Calculated properties

compound & symmetry & theory & net spin moment [μB/atom] \\
\hline
NiCl$_{2}$ & Fd-3m & r2SCAN+U+rVV10 & 0.67 \\
MoLa$_{3}$As$_{5}$ & P4/nmm & r2SCAN+rVV10 & 0.00 \\